Calculated properties

## B2 AlCo, B replacing Al (BAl), 3.12% B doping
HSE12 results
remark: doubtful: the k-mesh, or the interpolation on it, may be too coarse
electronic density of states near the Fermi level (within about 0.4 eV): 0.227 states/eV per atom

## Au$_6$HfIn (No. 12), neutral Au monovacancy (VAu) (next to 8 Au, 1 Hf and 3 In), periodic cell with 32 atoms
PBEsol results
electronic density of states near the Fermi level (within about 0.4 eV): 0.274 states/eV per atom

## Co$_4$GaGe$_3$Y$_2$ (No. 21), Sn replacing Ge (SnGe) (4-fold site), 1 out of 9
HISS results
electronic density of states near the Fermi level (within about 0.4 eV): 0.417 states/eV per atom

## HfMoPt$_4$Si$_6$ (No. 6)
r2SCAN+D3(BJ) results
electronic density of states near the Fermi level (within about 0.4 eV): 0.260 states/eV per atom

## Al$_4$C$_5$Zr$_2$ (No. 166), F replacing C (FC) (next to 3 Al and 3 Zr), 1 out of 20
r²SCAN results
electronic density of states near the Fermi level (within about 0.4 eV): 0.125 states/eV per atom

## ScAg5 (P4/mmm), Cu substituting for Ag (next to 10 Ag), 1 in 20
HSE06 results
electronic density of states near the Fermi level (within about 0.4 eV): 0.348 states/eV per atom

## TiW (R3), Nb substituting for Ti (12-fold site), 1 in 16
r²SCAN results
electronic density of states near the Fermi level (within about 0.4 eV): 0.953 states/eV per atom

## ScZn$_4$Zr$_5$ (No. 123), Ga replacing Zn (GaZn) (site 1 of 2), 1 out of 16
r2SCAN+D3(BJ) results
electronic density of states near the Fermi level (within about 0.4 eV): 0.716 states/eV per atom

## Ga$_3$Y$_4$Zn (No. 25)
HSE06 results
electronic density of states near the Fermi level (within about 0.4 eV): 0.630 states/eV per atom

## In$_6$Sn (No. 148), Al replacing Sn (AlSn), 1 out of 5
PBEsol results
remark: doubtful
electronic density of states near the Fermi level (within about 0.4 eV): 0.518 states/eV per atom

## Ba$_4$CuPt$_7$ (No. 20), middle dopant pair
r2SCAN+SOC results
electronic density of states near the Fermi level (within about 0.4 eV): 0.441 states/eV per atom

## Mg2Sc2Ir4B (I4/mmm), Sn substituting for Mg, 1 in 8
r²SCAN results
electronic density of states near the Fermi level (within about 0.4 eV): 0.273 states/eV per atom

## Te$_4$Ti$_5$ (No. 87), Mn replacing Ti (MnTi) (12-fold site), 6.67% Mn doping
N12 results
electronic density of states near the Fermi level (within about 0.4 eV): 0.805 states/eV per atom
spin polarisation of the electronic states near the Fermi level: 4.60 %
net spin magnetization integrated over the cell: 1.551 μB
maximum site-projected spin moment: 2.097 μB

## Mn$_2$O$_6$SbV (No. 14)
PBEsol results
remark: not the ground state
electronic density of states near the Fermi level (within about 0.4 eV): 0.365 states/eV per atom
spin polarisation of the electronic states near the Fermi level: 81.19 %
G$_{VRH}$: 72.58 GPa
E$_{VRH}$: 192.8 GPa
maximum site-projected spin moment: 4.191 μB
ν (Hill average): 0.328

## Cu$_2$GaMg$_3$Y$_3$ (No. 189), Zn replacing Mg (ZnMg), 1 out of 9
PBEsol results
electronic density of states near the Fermi level (within about 0.4 eV): 0.675 states/eV per atom

## F$_6$Na$_2$Rh (No. 162), neutral H interstitial defect ($\mathrm{H_{i}}$), periodic cell with 27 atoms
PBEsol results
electronic density of states near the Fermi level (within about 0.4 eV): 0.550 states/eV per atom
spin polarisation of the electronic states near the Fermi level: -43.24 %
net spin magnetization integrated over the cell: 2 μB
maximum site-projected spin moment: 0.475 μB

## Ba2Au3Sn4Bi (P-4m2), neutral Ba interstitial, 30-atom cell
HSE06 results
electronic density of states near the Fermi level (within about 0.4 eV): 0.330 states/eV per atom

## Ba$_2$Ga$_2$SrZn$_2$ (No. 166)
HSE06 results
electronic density of states near the Fermi level (within about 0.4 eV): 0.662 states/eV per atom

## Fe$_3$Ti$_2$Zr (No. 123)
PBEsol results
remark: doubtful
electronic density of states near the Fermi level (within about 0.4 eV): 0.553 states/eV per atom

## N$_6$NbTiZr$_4$ (No. 156), neutral antisite Nb on the Zr sublattice (NbZr) (site 4 of 4), periodic cell with 48 atoms
PBEsol results
remark: doubtful: the cells may differ in a second way, such as a distortion that only some of them made, so their differences needn't come from the stated change
electronic density of states near the Fermi level (within about 0.4 eV): 0.363 states/eV per atom

## Ag$_{10}$BaZn$_2$ (No. 2)
r²SCAN results
electronic density of states near the Fermi level (within about 0.4 eV): 0.316 states/eV per atom

## AlMg$_3$Pd$_4$ (No. 139), neutral antisite Pd on the Mg sublattice (PdMg) (14-fold site), periodic cell with 32 atoms
PBEsol results
electronic density of states near the Fermi level (within about 0.4 eV): 0.379 states/eV per atom

## NSSc$_4$ (No. 12), P replacing S (PS), 1 out of 6
HSE06 results
electronic density of states near the Fermi level (within about 0.4 eV): 0.444 states/eV per atom

## B$_2$V$_2$Zr (No. 139), Ta replacing vanadium ($\mathrm{Ta_{V}}$), 1 out of 10
optB88-vdW results
electronic density of states near the Fermi level (within about 0.4 eV): 0.524 states/eV per atom

## AgBiIn (No. 216), neutral Ag monovacancy (VAg), periodic cell with 24 atoms
HSE06 results
electronic density of states near the Fermi level (within about 0.4 eV): 0.473 states/eV per atom

## Sr2Pt3NiAl4 (C222)
HSEsol results
electronic density of states near the Fermi level (within about 0.4 eV): 0.396 states/eV per atom

## Ba3Au2In7 (R-3m), Ga substituting for Au, 25% Ga
r2SCAN+D3(BJ)-ATM+SOC results
electronic density of states near the Fermi level (within about 0.4 eV): 0.427 states/eV per atom

## RuAl6 (Cmcm), Hg substituting for Al (site 3 of 3), 1 in 24
OFR2 results
electronic density of states near the Fermi level (within about 0.4 eV): 0.273 states/eV per atom

## BaCuIrNi (No. 160)
LDA results
electronic density of states near the Fermi level (within about 0.4 eV): 0.918 states/eV per atom

## AgGe$_2$Y$_2$ (No. 127)
PBEsol results
electronic density of states near the Fermi level (within about 0.4 eV): 0.454 states/eV per atom

## Heusler LiNi2Ge (Fm-3m), Au substituting for Ni, 1 in 16
r2SCAN+rVV10 results
electronic density of states near the Fermi level (within about 0.4 eV): 0.569 states/eV per atom

## Ag$_3$CuPt$_6$W$_2$ (No. 107)
LDA results
electronic density of states near the Fermi level (within about 0.4 eV): 0.643 states/eV per atom